orthorhombic TiSi(110) grown on cubic GeTe(110) by r2SCAN+rVV10 => shortest interatomic distance across the interface 2.44 angstrom, potential step due to the interface dipole -0.405 eV
Pm-3m ZrIr3(111) on C2/c Nb2O5(100) by r2SCAN+rVV10 => shortest interatomic distance across the interface 2.06 angstrom, potential step due to the interface dipole -0.686 eV